Calculated properties

We ran r2SCAN on strontium molybdate(IV) (SrMoO₃) [Imma, #74] (+1.6% biaxial strain parallel to (001)) and found that its a-axis lattice constant is 5.705 Å, its b-axis lattice constant is 8.067 Å, its cell parameter along the c axis is 5.535 Å, its theoretical density is 6.038 g/cm^3, its nearest-neighbor distance averaged over all atoms is 2.149 Å and its shortest Sr nearest-neighbour distance is 2.768 Å. In the lab, unstrained SrMoO3 (cubic perovskite, Pm-3m) shows a density of 6.127 g/cm³ (theoretical density).
When SrPbSn₂O₆ [I4̄2m, #121] (-1.5% biaxial strain parallel to (100)) is calculated with r2SCANh, the calculated Eg^dir is 3.745 eV and the median optical transition energy E_med is 9.130 eV.
When C₁₀H₆Cl₂AgI₄N₂ [P1̄, #2] (constrained to the C₁₀H₆Cl₂CuI₄N₂ lattice) is calculated with r2SCAN+D3(BJ), the density of states N(E) averaged over approximately EF ± 0.4 eV is 0.113 states/eV per atom.
We ran SOGGA11-X on InGa₂Al₃As₆ [P3m1, #156] (constrained to the InGa₂Al₃P₆ lattice) and found that its calculated Eg^dir is 3.384 eV.
We ran HSE06 on Mo₃SiC [Cmcm, #63] and found that its density of states N(E) averaged over approximately EF ± 0.2 eV is 0.491 states/eV per atom.
We ran MACE-MPA-0 (machine-learned potential) on Ga₂Al₃O₈ [C2/m, #12] (uniaxial [100] strain of -1%) and found that its V/N is 10.1 Å³ per atom.
We ran GW (G0W0 from r2SCAN) on TiSn4S8Se2 [C2/m] and found that its calculated Eg^dir is 1.804 eV.
We ran r2SCAN+D3(BJ) on TaMo₃Se₇Te [P3m1, #156] and found that its theoretical density is 7.420 g/cm^3, its nearest-neighbor distance averaged over all atoms is 2.561 Å, its a-axis lattice constant is 3.371 Å, its cell parameter along the c axis is 26.13 Å and its mean distance between the tantalum site and the 6 closest atoms is 2.575 Å.